hydroxylated (0001) slab of wurtzite ZnO (bridging OH: 5.6 nm⁻²), surface O atom (bonded to Zn, and to Si of the adsorbate; accepting an H bond from O; 0.7 Å above the adsorbate-free surface's top heavy atom) beside reacted SiHMe3 (split into C3H9Si (on O) and H (on Zn)), adsorbed at a surface density of 0.92 × 10¹⁴ per cm²; r2SCAN ΔSCF on r2SCAN+rVV10 geometries (remark: its lab check passed, but had no case like this; the slab has an unscreened polarization field; other products may be lower); core-hole screening contribution to the O 1s BE shift relative to the substrate signal: 0.79 eV